Computed values

PW91 run on Zn2SeS (P-4m2, #115) (remark: doubtful: it includes the strain energy of another functional's geometry) finished: mixing enthalpy with respect to F-43m ZnS and F-43m ZnSe = 10.97 meV/atom